Computed values

## RuAl [Pm-3m], phosphorus interstitial, most stable site, P next to 2 Al and 4 Ru
r²SCAN results
P vibrational energy ħω (lowest of three modes, frozen host lattice): 60 meV
second-lowest of the three local vibrational mode energies of P (host atoms fixed): 60 meV
highest of the three localised-mode energies of phosphorus (frozen host): 65 meV

## NiSi [Pnma], P trapped at a vacancy of Si, P next to 6 Ni and 2 Si
r²SCAN results
P vibrational energy ħω (lowest of three modes, frozen host lattice): 32 meV
second-lowest of the three local vibrational mode energies of P (host atoms fixed): 38 meV
highest of the three localised-mode energies of phosphorus (frozen host): 44 meV